DFT results

formula & space group & system & functional & result \\
\hline
Sn2GeTe3 & P-3m1 & - & DFT (PBE) & lattice parameter a 4.434 angstrom; c-axis lattice parameter 10.89 angstrom; D_calc 6.207 g cm⁻³; average nearest-neighbor distance 3.115 angstrom; minimum first-shell coordination distance d_min of Ge 3.044 angstrom; longest Ge bond length in the first coordination shell 3.044 angstrom \\
Pt2CsSe3 & R-3m & -0.5% biaxial strain in the (0001) plane & DFT (PBE) & lattice parameter a 7.511 angstrom; c-axis lattice parameter 21.96 angstrom; D_calc 7.057 g cm⁻³; average nearest-neighbor distance 2.674 angstrom; minimum first-shell coordination distance d_min of Pt 2.474 angstrom; longest Pt bond length in the first coordination shell 2.544 angstrom \\
Mo2WNbSe8 & Pmm2 & -1.6% biaxial strain in the (010) plane & PBE+D3(BJ) & lattice parameter a 3.264 angstrom; b lattice parameter 12.70 angstrom; c-axis lattice parameter 5.654 angstrom; D_calc 7.798 g cm⁻³; average nearest-neighbor distance 2.530 angstrom; minimum first-shell coordination distance d_min of Mo 2.524 angstrom \\
Sn2Ge3Si3 & Cm & -1.2% uniaxial strain along [100] & DFT (PBEsol) & lattice parameter a 26.52 angstrom; b lattice parameter 4.115 angstrom; c-axis lattice parameter 7.121 angstrom; D_calc 4.633 g cm⁻³; average nearest-neighbor distance 2.433 angstrom; minimum first-shell coordination distance d_min of Sn 2.538 angstrom \\